DFT results

magnesium gallium selenide (Mg2Ga2Se5) (P-3m1, #164) by Boltzmann equation in r²SCAN+rVV10 → Wigner coherence term as a fraction of the total lattice thermal conductivity at room temperature (r2SCAN, Boltzmann transport) 2.23 %, ratio of largest to smallest principal lattice thermal conductivity at room temperature from the phonon Boltzmann equation at the r²SCAN level 7.53, lattice thermal conductivity along the least conductive direction at room temperature (BTE, r2SCAN) 1.00 W m-1 K-1, mean relative spectral width of the phonon modes at room temperature from Boltzmann transport theory at the r²SCAN level 2.05 %, r2SCAN orientation-averaged lattice thermal conductivity κ_lat at room temperature (dispersion included for layered and chain crystals) 5.33 W m-1 K-1
Cu2ZnSiTe3S (Cm) by Boltzmann equation in r²SCAN → Wigner coherence term as a fraction of the total lattice thermal conductivity at room temperature (r2SCAN, Boltzmann transport) 1.18 %, ratio of largest to smallest principal lattice thermal conductivity at room temperature from the phonon Boltzmann equation at the r²SCAN level 1.18, lattice thermal conductivity along the least conductive direction at room temperature (BTE, r2SCAN) 5.47 W m-1 K-1, mean relative spectral width of the phonon modes at room temperature from Boltzmann transport theory at the r²SCAN level 1.73 %, average lattice thermal conductivity at room temperature from the Boltzmann transport equation with r2SCAN 5.98 W m-1 K-1
Ag2ZnSnS4 (AZTS) (I-42m, #121) by Boltzmann equation in r²SCAN → Wigner coherence term as a fraction of the total lattice thermal conductivity at room temperature (r2SCAN, Boltzmann transport) 9.00 %, ratio of largest to smallest principal lattice thermal conductivity at room temperature from the phonon Boltzmann equation at the r²SCAN level 1.84, lattice thermal conductivity along the least conductive direction at room temperature (BTE, r2SCAN) 0.87 W m-1 K-1, mean relative spectral width of the phonon modes at room temperature from Boltzmann transport theory at the r²SCAN level 4.00 %, lattice thermal conductivity (κ_xx + κ_yy + κ_zz)/3 at room temperature in r2SCAN 1.4 W m-1 K-1
copper aluminum telluride (CuAl5Te8) (P-42m, #111) by Boltzmann equation in r²SCAN+rVV10 → Wigner coherence term as a fraction of the total lattice thermal conductivity at room temperature (r2SCAN, Boltzmann transport) 1.61 %, ratio of largest to smallest principal lattice thermal conductivity at room temperature from the phonon Boltzmann equation at the r²SCAN level 1.44, lattice thermal conductivity along the least conductive direction at room temperature (BTE, r2SCAN) 4.06 W m-1 K-1, mean relative spectral width of the phonon modes at room temperature from Boltzmann transport theory at the r²SCAN level 1.00 %, average lattice thermal conductivity at room temperature from the Boltzmann transport equation with r2SCAN 5.26 W m-1 K-1
KPrTe4 (P4/nbm) by Boltzmann equation in r²SCAN → Wigner coherence term as a fraction of the total lattice thermal conductivity at room temperature (r2SCAN, Boltzmann transport) 8.48 %, ratio of largest to smallest principal lattice thermal conductivity at room temperature from the phonon Boltzmann equation at the r²SCAN level 3.35, lattice thermal conductivity along the least conductive direction at room temperature (BTE, r2SCAN) 0.45 W m-1 K-1, mean relative spectral width of the phonon modes at room temperature from Boltzmann transport theory at the r²SCAN level 2.70 %, average lattice thermal conductivity at room temperature from the Boltzmann transport equation with r2SCAN 1.16 W m-1 K-1, direction-averaged κ_L (r2SCAN, 300 K, 20 nm grains) 0.641 W m-1 K-1
barium strontium zirconium oxide (BaSr3Zr4O12) (Pm, #6) by Boltzmann equation in r²SCAN → Wigner coherence term as a fraction of the total lattice thermal conductivity at room temperature (r2SCAN, Boltzmann transport) 26.11 %, ratio of largest to smallest principal lattice thermal conductivity at room temperature from the phonon Boltzmann equation at the r²SCAN level 1.12, lattice thermal conductivity along the least conductive direction at room temperature (BTE, r2SCAN) 2.51 W m-1 K-1, average frequency-normalised phonon broadening at room temperature at the r2SCAN level 3.8 %, lattice thermal conductivity (κ_xx + κ_yy + κ_zz)/3 at room temperature in r2SCAN 2.68 W m-1 K-1
barium bismuth oxide (BaBi2O6) (P-31m, #162) by Boltzmann equation in r²SCAN → Wigner coherence term as a fraction of the total lattice thermal conductivity at room temperature (r2SCAN, Boltzmann transport) 3.28 %, ratio of largest to smallest principal lattice thermal conductivity at room temperature from the phonon Boltzmann equation at the r²SCAN level 1.90, κ_lat along the lowest-conductivity axis (T = 300 K, r²SCAN) 2.60 W m-1 K-1, mean relative spectral width of the phonon modes at room temperature from Boltzmann transport theory at the r²SCAN level 1.47 %, average lattice thermal conductivity at room temperature from the Boltzmann transport equation with r2SCAN 4.17 W m-1 K-1
ternary skutterudite Ge3Ir2S3 (R-3) by Boltzmann equation in r²SCAN → Wigner coherence term as a fraction of the total lattice thermal conductivity at room temperature (r2SCAN, Boltzmann transport) 1.00 %, ratio of largest to smallest principal lattice thermal conductivity at room temperature from the phonon Boltzmann equation at the r²SCAN level 1.05, lattice thermal conductivity along the least conductive direction at room temperature (BTE, r2SCAN) 13.94 W m-1 K-1, mean relative spectral width of the phonon modes at room temperature from Boltzmann transport theory at the r²SCAN level 0.60 %, average lattice thermal conductivity at room temperature from the Boltzmann transport equation with r2SCAN 14.17 W m-1 K-1